We ran LAK on r²SCAN geometries on an In atom (bonded to 5 O at 2.07 to 2.25 Å) in a-In-Ga-O (cation ratio In:Ga = 2:1) (quenched structure 4, no defects) (remark: such values missed their lab check, which had only other elements; a learned potential made the glass) and found that its ¹¹⁵In quadrupole coupling C_Q (eQV_zz/h) is -265 MHz.

We ran r2SCAN on an In atom (bonded to 4 O; 3.82 Å from the defect) at an O vacancy with one H 2.7 Å away (charge -1; as H on metal; the missing O was bonded to 3 In and 1 Zn; the metals nearest to the vacant site are In at 1.5 Å, In at 2.1 Å, Zn at 2.2 Å, In at 2.4 Å and In at 3.7 Å) in amorphous In-Zn oxide (In:Zn = 2:1) (remark: such values missed their lab check, which had only other elements; a learned potential made the glass; it may ionize in a larger cell; metals trap two of the electrons, and in HSE06 such forms are almost never as stable as charge +1; the sign means little, as η is near 1) and found that its ¹¹⁵In quadrupole coupling C_Q (eQV_zz/h) is -247 MHz and its EFG tensor asymmetry is 0.91.